Computed values

Calculations on NO on PF3/Ir(111) at a precoverage of 2.9 PF3/nm² (1.03 nm² cell) with r²SCAN+rVV10//rev-vdW-DF2 (remark: the same calculation in rev-vdW-DF2 missed its lab check on clean surfaces) yield an E_ads (negative if bound) of -2.22 eV and a coverage-induced change in adsorption energy from the clean surface (positive if weaker) of 0.05 eV.